DFT results

With r2SCAN, we obtain for the (100) surface of Co2Cu (I4/mmm) (6.4 Å film) an electron work function of 4.4 eV. Calculations on a two-dimensional crystal of MoNb3S8 (No. 8) (1 layer thick) with rev-vdW-DF2 yield an electron work function of 6.2 eV. With PBE, we obtain for the (010) surface of NiCoGe2 (No. 26) (5.9 Å thick) an electron work function of 4.3 eV. Calculations on the (0001) surface of α-boron (8.3 Å thick) with PBEsol yield an electron work function of 4.9 eV. As measured, B (phase not stated) has a work function of 4.5 eV (photoelectric). With PBEsol, we obtain for the (11-20) surface of molybdenum phosphide (MoP) (No. 187) (8.1 Å thick) an electron work function of 4.6 eV. With PBE, we obtain for the (010) surface of TiTaNbC3 (Imm2) (4.4 Å film) an electron work function of 3.4 eV. With PBE, we obtain for the (100) surface of Cu2MoTi (No. 31) (4.4 Å thick) (remark: doubtful) an electron work function of 4.3 eV. With PBEsol, we obtain for the (100) surface of KCoMnAs2 (I-4m2) (5.7 Å film) an electron work function of 3.3 eV. With PBE, we obtain for the (110) surface of Cu3Co (No. 225) (6.1 Å thick) an electron work function of 4.7 eV. With PBEsol, we obtain for the (100) surface of Ag2PdSn (Pmmn) (9.4 Å film) an electron work function of 4.7 eV. Calculations on the (111) surface of potassium (K) (No. 229) (16.8 Å thick) with r2SCAN (remark: doubtful: the k-mesh, or the interpolation on it, may be too coarse) yield an electron work function of 2.2 eV. Experiment gives K (Im-3m) a work function of 2.22 eV (average value). With PBEsol, we obtain for the (010) surface of ordered Hf0.5Ti0.5WO4 (No. 65) (6.9 Å thick) an electron work function of 5.1 eV. With PBE+D3(BJ), we obtain for a sheet of TiBr3 (R-3) (2 layers) an electron work function of 5.0 eV. Calculations on the (010) surface of ZrTiSi4 (Amm2) (5.4 Å film) with PBEsol yield an electron work function of 4.4 eV. Calculations on the (001) surface of FeSi-type rhodium germanide (7.3 Å thick) with PBEsol yield an electron work function of 4.6 eV. Calculations on the (110) surface of B2 RuAl (4.2 Å thick) with PBE yield an electron work function of 4.7 eV.